Simulation summary

Formula & Case & Method & Remark & Isotropic ¹¹⁵In hyperfine coupling a [MHz] & Axial ¹¹⁵In hyperfine coupling b (A∥ = a + 2b) [MHz] \\
\hline
cubic In₂O₃ & O monovacancy, charge +1, spin 1/2, about C1 symmetry, nucleus: In with 6 O at 2.13 to 2.22 Å, 6.74 Å from the atom with the most spin & r2SCAN on HSE06 geometries & probably depends on the cell's size; the isotropic part lacks core polarization & 174 & 1.50 \\